Computed values

[r2SCAN+U] CaCeCu2O4 (calcium cerium copper oxide) in #12: bulk modulus B_0 = 101 GPa
[r2SCAN+rVV10] RuAsSe in #14, (100) surface: ionisation energy = 5.44 eV